Calculated properties

the gas-phase abstraction Rh(MeCp)(chd) + NH2 → Rh(cyclo[CH2CHCHCHCHCH])(MeCp) + NH3 (chd: 1,3-cyclohexadiene) was studied in ωB97X-D3(BJ), where its Hirshfeld charge on the Rh in the first product equals 0.30 e, its N-H distance (new bond in the second product) equals 1.01 Å, its N-H Mayer bond order (new bond in the second product) equals 1.00 and its Hirshfeld charge on the N in the second product equals -0.33 e.